Q: What does r2SCAN give for As$_{2}$Ca$_{2}$CsRb (space group P4mm, #99)?
A: The density is 3.432 g/cm^3, the nearest-neighbor distance averaged over all atoms is 3.190 Å, the length of lattice vector a is 5.166 Å, the lattice parameter c is 8.128 Å and the average distance from the As site to its 4 nearest neighbors is 2.968 Å.

Task: estimate the r2SCAN result for Al$_{3}$As$_{5}$Ga$_{2}$ (space group R3m, #160).
Answer: E$_{f}$ -0.56 eV atom⁻¹

Q: What does OFR2 give for PtS$_{3}$Se$_{3}$Sn$_{2}$ (space group P1, #1)?
A: The average electron effective mass is 0.48 m_e.

Task: estimate the HSE06 result for Au$_{3}$In$_{2}$Sc$_{2}$ (space group R$\bar{3}$m, #166) (on the lattice of Sc2Rh3In2).
Answer: calculated band gap 0.00 eV

Task: estimate the r2SCAN result for CuV$_{5}$ (space group Cmmm, #65).
Answer: mean atomic volume 13.0 Å3/atom

Q: What does r2SCAN give for O$_{2}$PbSr (space group Pmmn, #59) (on the lattice of SrSnO2) (remark: without LO-TO splitting)?
A: The highest-frequency Γ mode without LO–TO splitting is 627 cm⁻¹.

Task: estimate the OFR2 result for CGaMo$_{2}$ MAX phase (+2% uniaxial strain along [1-100]).
Answer: electronic DOS in a window of about ±0.2 eV centered on the Fermi energy 0.581 states/eV per atom

Q: What does Stillinger-Weber (force field) give for Cd$_{3}$Se$_{2}$Te$_{4}$Zn$_{3}$ (space group Cm, #8)?
A: The lowest zone-centre optic mode frequency (negative when imaginary) is 51.12 cm⁻¹.

Task: estimate the PBEsol result for CdCuOS (space group P4/nmm, #129) (-0.75% biaxial strain in the (100) plane) (remark: without LO-TO splitting).
Answer: highest-frequency Γ mode without LO–TO splitting 584 cm⁻¹

Q: What does SevenNet-l3i5 (machine-learned potential) give for Mo$_{2}$NbTa (space group Fm$\bar{3}$m, #225)?
A: The E$_{f}$ is -0.19 eV atom⁻¹.

Q: What does HSE06 give for orthorhombic CuO$_{2}$Sr (+2.4% shear strain between [010] and [001])?
A: The electronic DOS in a window of about ±0.2 eV centered on the Fermi energy is 0.129 states/eV per atom, the energy difference ΔE with respect to the unstrained lattice is 2.034 meV/atom and the σ$_{shear}$ is 1.895 GPa.

Task: estimate the SevenNet-l3i5+D3(BJ) (machine-learned potential) result for Bi$_{2}$CaS$_{4}$ (space group R$\bar{3}$m, #166).
Answer: bulk modulus B 41 GPa

Q: What does BEEF-vdW give for CuIr (space group R$\bar{3}$m, #166)?
A: The mean atomic volume is 13.7 Å3/atom.

Task: estimate the PBEsol result for TaVPt2Al2 (space group P-4m2).
Answer: mean atomic volume 17.4 Å3/atom

Task: estimate the vdW-DF3-opt2 result for Au$_{3}$Ge (space group Pm$\bar{3}$m, #221).
Answer: E$_{f}$ 0.08 eV atom⁻¹

Q: What does AM05 give for Al$_{3}$Ca$_{3}$Ge$_{2}$Zn (space group P$\bar{6}$2m, #189)?
A: The E$_{f}$ is -0.45 eV atom⁻¹.